Simulation summary

Compound, Space group, Case, Functional, Remark, Result, measured
AlI₃ (aluminum iodide), No. 14, -, r²SCAN+rVV10, -, mass density 4.14 g cm⁻³; energy above the lowest-energy combination of other phases -203 meV per atom; cohesion energy 2.76 eV atom⁻¹, "density 3.98 g/cm³ (288 to 298 K), cohesive energy 2.46 eV per atom (heats of formation)"
CeTh₃O₈, No. 12, -, DFT-r2SCAN, -, net spin moment 0.00 μ_B/atom, -
Cs₄Rb₈Cu₁₂SbO₄(AsO₄)₇, No. 160, -, DFT-HSE06, -, calculated band gap 3.24 eV, -
Ta (tantalum), No. 191, -, DFT-r2SCAN, the magnetic order is undecided, largest local moment 0.07 μ_B; saturation magnetic polarisation J_s 0.02 T; absolute value of the spin polarization at E_F 6 %; energy of the lowest non-ferromagnetic order relative to the ferromagnetic state 0.0 meV per magnetic atom, -
Li4Zn2GaSbSe2S6, C2, -, DFT-r2SCAN, -, formation energy from the elements -0.99 eV atom⁻¹, -
Y10Al3Th4N12, P-3m1, -, DFT-r2SCAN, -, calculated band gap 0.00 eV, -
Mg3WO6, R-3, interstitial Cl, "r²SCAN, against HSE06's band edges", -, donor energy level below the bottom of the conduction band 2.34 eV; ionisation energy of the defect's deepest level with respect to the closer band edge 2.34 eV; acceptor transition level relative to the valence band maximum 2.48 eV, -
PbHf₂SnSe₂S₄, No. 14, -, r²SCAN+rVV10, -, formation energy from the elements -1.29 eV atom⁻¹, -
Ag₈ZnGa₇O₁₆, No. 166, -, DFT-r2SCAN, -, rigidity modulus 45 GPa; elastic modulus 123 GPa, -
type-I clathrate Ba₄Au₃Ge₂₀, -, -, r²SCAN+rVV10, -, mass density 6.86 g cm⁻³; energy above the lowest-energy combination of other phases -29 meV per atom; cohesion energy 4.14 eV atom⁻¹; DOS at the Fermi level 0.28 per eV per atom, -
ZnSiTeO₆, No. 149, -, DFT-r2SCAN, -, electronic part of the relative permittivity at the r²SCAN level 3.70, -
RbCu₂TaS₄, No. 12, (001) face, DFT-r2SCAN, -, surface energy per unit area 0.18 J m⁻², -
Li2Pb3Cl8, C2/m, no spin, HSEsol, -, calculated band gap 4.22 eV, -
Sc₃Cu₃Sb₄, No. 220, -, "the study of doping limits (r²SCAN, against HSE06's band edges)", -, p-type doping limit relative to the valence band maximum -0.49 eV; n-type Fermi-level pinning position below the conduction band edge 0.03 eV, -
Ba₅O₄F₂, No. 164, -, r²SCAN+rVV10, -, formation energy from the elements -3.18 eV atom⁻¹, -
Zr₆ZnSb₂, No. 189, (101̄0) face, DFT-r2SCAN, -, surface energy per unit area 1.69 J m⁻², -
LiBa₄BiTe₃, No. 62, -, DFT-HSE06, -, calculated band gap 1.63 eV, -
Sr2Sb, I4/mmm, -, r²SCAN+rVV10, -, rigidity modulus 23 GPa; elastic modulus 55 GPa, -
L12 ScGa3, Pm-3m, interstitial H, DFT-r2SCAN, -, binding energy (BE) of one additional H atom -0.81 eV; relaxation volume of one H interstitial 6.9 Å3; total magnetic moment of the cell with one extra H atom relative to the pristine cell 0.00 μ_B, -
MgNiIr5CdB2, P2/m, -, DFT-HSE06, -, formation energy from the elements -0.31 eV atom⁻¹, -
In₄Se₃ (tetraindium triselenide), No. 58, -, r²SCAN+rVV10, -, formation energy from the elements -0.55 eV atom⁻¹, -
Y₈Bi₇Te₉, No. 35, -, r²SCAN+rVV10, -, formation energy from the elements -1.23 eV atom⁻¹, -
rocksaline MgMoN₂, -, -, DFT-HSE06, -, calculated band gap 1.24 eV, -
Ta2S, Pbcm, -, DFT-r2SCAN, -, formation energy from the elements -0.71 eV atom⁻¹, -